DFT results

Q: What does r²SCAN+rVV10 give for a surface Al atom (bonded to F and 4 O, and to F of the adsorbate; 3.3 Å below the adsorbate-free surface's top heavy atom) beside intact adsorbed BF3 on am-Al₂O₃ with a surface F concentration of 7.2 at./nm² (adsorbed at an areal density of 0.90/nm²) (remark: one small patch, and a learned potential made the glass; the surface is metastable, as it has a lower form; a bond of the surface opens)?
A: The length of the Al–F bond is 1.79 angstrom, the shortest Al–O bond length is 1.80 angstrom, the largest bonded Al–O distance is 2.02 angstrom and the Al(surface)-F(adsorbate) bond distance is 1.96 angstrom.